molybdenum substituted for silicon at the (114)[1-10] symmetrical tilt grain boundary in C11b-structured MoSi2, substituting on the most open Si site, one antisite atom per 0.81 nm² by r2SCAN meta-GGA (remark: not checked against measurements; the antisite atom relaxes over 1 Å off that site) → energy change on moving the solute from a substitutional site in bulk MoSi2 to the segregation site -2.79 eV